crystal & system & functional & remark & distance of the departing carbon atom from the attacked boron atom [Å] & r(B_attacked–O_molecule) [Å] & internuclear distance r from the transferred H to the O of the attacking molecule [Å] & C···H distance (leaving atom to transferred atom) [Å] \\
\hline
amorphous SiBCN (hydrogen content 8 at.%, cell composition Si28B24N54C8H10) & reaction B-C + H2O → B-OH + H-C of one molecule with one B-C bond, at one 1.42 Å bond picked for a low transition state, with the attacked B bonded to 1 N and 1 C, and the leaving C to 1 B and 2 Si at angles of 117° and 125° to the bond, in the product & r²SCAN+rVV10 & the glass is a bond-switching model; the molecule splits at another bond first; the attacked bond doesn't fully break & 1.59 & 1.37 & 3.35 & 1.10 \\